Formula  Space group  System  Functional  Remark  Result
Al2Ni  Fm-3m  lattice fixed to that of AuAl2  EAM (force field)  -  elastic stiffness coefficient c11 29.86 GPa; elastic stiffness coefficient c12 37.74 GPa; elastic stiffness coefficient c44 -21.27 GPa
PdWSi  I4mm  -  PET-OMat-S (machine-learned potential)  -  elastic stiffness coefficient c11 175.9 GPa; elastic stiffness coefficient c12 266.4 GPa; elastic stiffness coefficient c13 186.0 GPa; elastic stiffness coefficient c33 265.8 GPa; elastic stiffness coefficient c44 90.52 GPa
PbVO4  I41/amd  -  PET-OMat-S (machine-learned potential)  -  elastic stiffness coefficient c11 138.2 GPa; elastic stiffness coefficient c12 31.38 GPa; elastic stiffness coefficient c13 62.65 GPa; elastic stiffness coefficient c33 182.0 GPa; elastic stiffness coefficient c44 -389.5 GPa
Nb3Ti3C4  P-3m1  -  MACE-MPA-0 (machine-learned potential)  -  elastic stiffness coefficient c11 342.2 GPa; elastic stiffness coefficient c12 105.4 GPa; elastic stiffness coefficient c13 81.84 GPa; elastic stiffness coefficient c33 288.8 GPa; elastic stiffness coefficient c44 -307.4 GPa
Nb  Fm-3m  -  GFN1-xTB (tight binding)  doubtful: the cell is unstable against strain in DFT  elastic stiffness coefficient c11 31.99 GPa; elastic stiffness coefficient c12 114.8 GPa; elastic stiffness coefficient c44 -31.91 GPa
C13Si3  P3m1  -  MACE-MPA-0 (machine-learned potential)  -  elastic stiffness coefficient c11 596.4 GPa; elastic stiffness coefficient c12 87.32 GPa; elastic stiffness coefficient c13 56.98 GPa; elastic stiffness coefficient c33 405.8 GPa; elastic stiffness coefficient c44 -86.78 GPa
Y4As2Te3  P-6m2  lattice fixed to that of Y4As2Se3  GGA-PBEsol  -  elastic stiffness coefficient c11 99.03 GPa; elastic stiffness coefficient c12 122.7 GPa; elastic stiffness coefficient c13 51.24 GPa; elastic stiffness coefficient c33 112.5 GPa; elastic stiffness coefficient c44 8.16 GPa
PbCoAg2  Fm-3m  -  PET-OMat-S (machine-learned potential)  not the ground state  elastic stiffness coefficient c11 63.78 GPa; elastic stiffness coefficient c12 82.61 GPa; elastic stiffness coefficient c44 16.76 GPa
Al3N2Sb  P3m1  -  GGA-PBEsol  doubtful: the cell is unstable against strain in DFT  elastic stiffness coefficient c11 232.7 GPa; elastic stiffness coefficient c12 99.64 GPa; elastic stiffness coefficient c13 34.61 GPa; elastic stiffness coefficient c33 97.08 GPa; elastic stiffness coefficient c44 -50.11 GPa
NbHfO4  P-4m2  -  MACE-MPA-0 (machine-learned potential)  -  elastic stiffness coefficient c11 354.7 GPa; elastic stiffness coefficient c12 249.4 GPa; elastic stiffness coefficient c13 90.14 GPa; elastic stiffness coefficient c33 287.3 GPa; elastic stiffness coefficient c44 -53.30 GPa
SbTaC2  R3m  -  PBE+D3(BJ)  doubtful: the cell is unstable against strain in DFT  elastic stiffness coefficient c11 215.3 GPa; elastic stiffness coefficient c12 79.45 GPa; elastic stiffness coefficient c13 6.05 GPa; elastic stiffness coefficient c33 45.04 GPa; elastic stiffness coefficient c44 -12.11 GPa
PbSe  F-43m  -  MACE-MPA-0 (machine-learned potential)  doubtful: the cell is unstable against strain in DFT  elastic stiffness coefficient c11 43.10 GPa; elastic stiffness coefficient c12 35.31 GPa; elastic stiffness coefficient c44 0.25 GPa